Simulation summary

As1 Cs1 Rb2 (Fm-3m, cubic), (100) surface | r²SCAN | surface energy σ: 0.2 J m-2
Ge1 Mn1 O5 Sr1 (C2/c, monoclinic) | r2SCAN+U | density: 5.07 g/cm³ | energy above the lowest-energy combination of other phases: 19 meV per atom
Be1 F1 N1 O3 (R32, rhombohedral) | r2SCAN+rVV10 | atomic volume: 19 Å³/atom
KCr3MnH12 (P1) | HSE | computed Eg (direct): 1.79 eV
Al2 Cu1 N4 P1 (I-42m, tetragonal), (112) surface | r²SCAN (remark: may be polar) | surface energy σ: 2.6 J m-2
Pt2 Ta1 (Cmcm, orthorhombic) | r²SCAN | atomic volume: 16 Å³/atom
SrCoMoN3 (P21/c) | r²SCAN | atomic volume: 14 Å³/atom
ZrNO4 (P-1) | r2SCAN+rVV10 | E_form: -2.0 eV/atom
F4 Ni1 V1 (I4/mmm, tetragonal) | r2SCAN+U | atomic volume: 12 Å³/atom
lithium antimonate (Pnna, orthorhombic) | r²SCAN | density: 5.42 g/cm³ | energy above the lowest-energy combination of other phases: -51 meV per atom | cohesive energy: 4.38 eV/atom
La2NbO4 (P4/n) | r²SCAN | density: 6.19 g/cm³ | energy above the lowest-energy combination of other phases: 135 meV per atom | cohesive energy: 6.83 eV/atom
Fe6 Ga1 Ni1 Rh4 (I-4m2, tetragonal) | r²SCAN | E_form: -0.3 eV/atom
Ba3 Li16 Te11 (P4/mmm, tetragonal) | r2SCAN+rVV10 | atomic volume: 26 Å³/atom
Ga1 O2 Ta1 (Pmm2, orthorhombic) | r²SCAN | atomic volume: 15 Å³/atom
Ca5 Sb3 (P6₃/mcm, hexagonal) | HSE | computed bandgap: 0.0 eV
NiHf2GeTe5 (Cmcm) | r2SCAN+rVV10 | atomic volume: 27 Å³/atom